[HSE06 (relaxed in HSE06)] self-trapped holes (a peroxide at charge +2) in amorphous InGaZnO4 (cooled at 270 K/ps), on atoms within a few Å of an O site at the top of the valence band, originally bonded to Zn at 1.94 Å, Zn at 1.99 Å, Zn at 2.00 Å, In at 2.22 Å (remark: a learned potential made the glass; not checked against measurements, and a related check on crystals missed; one site in one model): (+2/0) defect level below the bottom of the conduction band = 1.32 eV, (+2/0) defect level above the top of the valence band = 1.33 eV